Within transition-state theory on rev-vdW-DF2//r2SCAN+rVV10 (no better than guessing on published processes), the initial uptake of tricarbonyl(trimethylenemethane)ruthenium after the inhibitor bis(dimethylamino)dimethylsilane (100 Pa; a layer with a one-molecule gap in each cell wherever it stays, which leaves SiOCH with none) on disordered RuO2 layer on Ru(0001), with 3.8 OH per nm² (a model of ruthenium's native oxide) versus methylated amorphous SiO2 (a model of SiOCH), with 2.8 Si-CH3 and 1.4 OH per nm² (gas-phase precursor at a pressure of 10 Pa) (remark: this method missed its lab check on sticking probabilities; first steps on ideal surfaces, not a film's selectivity; one patch of a glass that a learned potential made; the limits are for a further step that takes 1 s or no time; the slab may have a lower form; this approach missed its lab check on selectivity; uptake on SiOCH may be too low; uptake on oxidised Ru is rough) is found to have a lower bound on log₁₀(r_Ru,ox/r_SiOCH) for oxidized Ru at 150 °C of 1.5, a lower bound on log₁₀(r_Ru,ox/r_SiOCH) for oxidized Ru at 250 °C of -1.5, a lower bound on log₁₀(r_Ru,ox/r_SiOCH) for oxidized Ru at 350 °C of -3.4, an upper bound on log10(r$_{ox}$-Ru/r_SiOCH) at 150 °C of 2.8, an upper bound on log10(r$_{ox}$-Ru/r_SiOCH) at 250 °C of 4.4 and an upper bound on log10(r$_{ox}$-Ru/r_SiOCH) at 350 °C of 5.7.